Simulation summary

rev-vdW-DF2 predicts that the reaction Ru(cyclo[C(CHCH3)CHCHCHCH])(EtCp)* → Ru(EtCp)* + cyclo[C(CHCH3)CHCHCHCH]* on Ru(0001) has a Ru–C distance in the transition state, breaking bond of 2.59 Å, a ν_imag of the transition state (magnitude, slab frozen) of 80 cm^-1, a total net Bader charge of the adsorbed species in the TS geometry of -0.41 e and a ΔE_ZPE‡ for the forward reaction of -0.02 eV.